Computed values

crystal; space group; case; theory; remark; result
CrB-type ScSi; Cmcm; r²SCAN meta-GGA geometry, axes labelled b, a, c from longest to shortest; PBEsol + Boltzmann transport with a constant mean free path; "the same calculation in r2SCAN missed its lab check; so anisotropic that a polycrystal's value can lie far from the mean"; "apparent carrier conc. n_Hall at 295 K (from magnitude of avg. RH) 4.99 ×10²² cm⁻³; carrier Hall mobility normalised to a mean free path of 1 nm at 295 K 0.850 cm²/(V s)"
an isolated pair of neutral Li and Ar atoms; -; lowest electronic state found, the interaction energy over the bare nuclei's repulsion; scalar-relativistic r2SCAN; not checked against measurements; "Coulomb screening factor for atoms 0.6 Å apart 0.0857; Coulomb screening factor for atoms 0.7 Å apart 0.0669; Coulomb screening factor for atoms 0.8 Å apart 0.0538; Coulomb screening factor for atoms 0.9 Å apart 0.0430; Coulomb screening factor for atoms 1 Å apart 0.0334; Coulomb screening factor for atoms 1.1 Å apart 0.0252"
isolated neutral Cl–Ge diatomic system; -; lowest state identified, atoms colliding head-on, vs. initial relative kinetic energy; scalar-relativistic r2SCAN; not checked against measurements; "internuclear separation at closest approach for E = 1000 eV 0.511 Å; internuclear separation at closest approach for E = 3000 eV 0.3383 Å"
neutral aqueous hydrolysis of Ge(OGeH3)(OH)2–OGeH3 (a cluster mimicking GeO2) at the Ge–O bond; -; microsolvated by 3 additional waters, in pure water, associative channel; ωB97M-V/C-PCM//B3LYP-D4; this method missed its lab check; "ΔG‡ at 25 °C (maximum rise in G from the reactants or any prior minimum) 67.5 kJ/mol; lg(k/s⁻¹) per bond from Eyring theory in pure H2O at 25 °C 1.0"
unmodified TiN (100) surface; -; ordered monolayer of the thiol C18H38S (R-SH → RS* + ½ H2, R = octadecyl), surface density 3.74 molecules per nm², 1 in each cell; rev-vdW-DF2; "this kind of calculation missed its lab check; such tilts were far too large"; inclination of the molecular tails to the surface normal 48 deg
ZnTe; F-43m; Sn on Te's site; DD-RSH-CAM; -; "0–0 transition energy for electron capture starting from charge state 0 1.60 eV; relaxation energy E_rel (electron capture, initial charge 0) 0.35 eV; average phonon energy ⟨ħω⟩ for electron trapping at a defect of charge 0 18 meV; lower-bound estimate of the Huang–Rhys parameter S for electron trapping in charge state 0 19.4; classical electron capture barrier ΔEb (initial charge 0) 1.12 eV; peak emission energy Eem for electron capture at charge 0 (if radiative) 1.25 eV"
neutral aqueous hydrolysis of GaF2(H2O)–OGa(OH)2(H2O) (a cluster mimicking Ga2O3) at the Ga–O bond; -; hydrolysis in pure water, 3 additional explicit water molecules; ωB97M-V/C-PCM//B3LYP-D4; "this method missed its lab check; the metal has fewer neighbors than in many solids, so may react far more easily than its film; the metal may hold too few waters; ωB97M-V's barriers on metals are below measured ones; forms with a further bridge, which can be much lower, were left out"; "ΔG‡ at 25 °C (maximum rise in G from the reactants or any prior minimum) 41.4 kJ/mol; lg(k/s⁻¹) per bond from Eyring theory in pure H2O at 25 °C 5.5"
the gas-phase dissociative ionization e⁻ + TiCl3(NEtMe) → TiCl2(NEtMe)⁺ (rearranged) + Cl + 2 e⁻; -; -; ωB97M-V//ωB97X-D3(BJ); not checked against measurements; thermodynamic threshold (T = 0 K) 11.49 eV